DFT results

HSE06 (partly with r2SCAN force constants) + T-matrix and Boltzmann transport run on ZnInGaO4 (R3m), Pt on Ga's site, ordered model, charge -1, Pt relaxed off the site, no free-carrier scattering, 1e20 defects/cm³ (remark: the same calculation in r2SCAN missed its lab check on dopants that give free carriers; the defect's scattering is probably a little low; the real, disordered material conducts heat much less well) finished: average inverse relaxation time for phonon-defect scattering at 0.5 THz = 0.044 ns⁻¹, average inverse relaxation time for phonon-defect scattering at 1 THz = 0.86 ns⁻¹, average inverse relaxation time for phonon-defect scattering at 1.5 THz = 6.2 ns⁻¹, average inverse relaxation time for phonon-defect scattering at 2 THz = 30 ns⁻¹, average inverse relaxation time for phonon-defect scattering at 3 THz = 74 ns⁻¹, average inverse relaxation time for phonon-defect scattering at 4 THz = 89 ns⁻¹
HSE06 on r2SCAN geometries run on amorphous Ga2O3, Ga atom (bonded to 4 O; to 5 O without the defect; 2.14 Å from the defect) at an O vacancy (charge +2; the missing O was bonded to 3 Ga; nearest metals Ga at 2.1 Å, Ga at 2.1 Å, Ga at 2.2 Å, Ga at 3.1 Å and Ga at 3.1 Å) (remark: such values missed their lab check; a learned potential made the glass) finished: ⁷¹Ga C_Q = 18.7 MHz
PBE0-D3(BJ) on r2SCAN+rVV10 geometries run on a-SiO₂ (1 OH per 6 Si, Si₃₆O₇₅H₆ supercell), reaction Si-O + CH3OH → Si-OCH3 + H-O of one molecule with one Si-O bond, scission of a representative 1.62 Å bond, with 4 O around the attacked silicon and 2 Si subtending 128° at the leaving oxygen (remark: not checked against measurements; the glass is a bond-switching model) finished: energy of the molecular precursor state relative to the gas-phase molecule plus the empty glass = -0.06 eV
DFT (r2SCAN) run on In-Ga-Zn oxide (amorphous, 2:1:3 metal atomic ratio), Zn atom (neighbours O at 1.90, 1.92 and 1.97 Å; H at 1.76 Å; nearest metal Zn at 2.87 Å; 1.76 Å from the defect) at an O vacancy holding one H (charge +1; as H on metal; the missing O was bonded to 2 In and 2 Zn; nearest metals Zn at 1.8 Å, In at 2.0 Å, In at 2.5 Å, Zn at 2.7 Å and In at 3.5 Å) (remark: not checked against measurements; a learned potential made the glass; without the cell's charged background, about 0.2 eV higher per unit of positive charge; with the core hole its sign may differ) finished: ΔEB(Zn 1s, initial state) with respect to the pristine-film Zn average = 0.72 eV, initial-state chemical shift of the Zn 1s XPS binding energy from the same atom's defect-free value = 0.88 eV